Computed values

We ran r2SCAN+rVV10 on C12H15FN2O4 (C2) and found that its C 2p electron count per atom (filled states) is 2.6, its occupied C 2p band centre relative to the VBM is -5.12 eV, its H 1s electron count per atom (filled states) is 0.6, its occupied H 1s band centre relative to the VBM is -5.44 eV, its O 2p electron count per atom (filled states) is 4.7 and its occupied O 2p band centre relative to the VBM is -3.38 eV.
When the yttrium iridium boride YIrB4 (I4/mmm) is calculated with r2SCAN meta-GGA, the Y 4d electron count per atom (filled states) is 1.8, the centroid of the occupied Y 4d PDOS (E_F = 0) is -3.94 eV, the Ir 5d electron count per atom (filled states) is 7.7, the centroid of the occupied Ir 5d PDOS (E_F = 0) is -3.58 eV, the B 2p electron count per atom (filled states) is 2.5 and the centroid of the occupied B 2p PDOS (E_F = 0) is -4.84 eV.
When HfNi2P2 (P-3m1) is calculated with r2SCAN meta-GGA, the Hf 5d electron count per atom (filled states) is 3.2, the centroid of the occupied Hf 5d PDOS (E_F = 0) is -3.47 eV, the Ni 3d electron count per atom (filled states) is 8.8, the centroid of the occupied Ni 3d PDOS (E_F = 0) is -2.57 eV, the P 3p electron count per atom (filled states) is 3.9 and the centroid of the occupied P 3p PDOS (E_F = 0) is -4.81 eV.
When RhAu6Zn12 (R-3m) is calculated with r2SCAN meta-GGA, the Rh 4d electron count per atom (filled states) is 8.8, the centroid of the occupied Rh 4d PDOS (E_F = 0) is -2.62 eV, the Au 5d electron count per atom (filled states) is 9.8, the centroid of the occupied Au 5d PDOS (E_F = 0) is -4.90 eV, the Zn 3d electron count per atom (filled states) is 10 and the centroid of the occupied Zn 3d PDOS (E_F = 0) is -7.66 eV.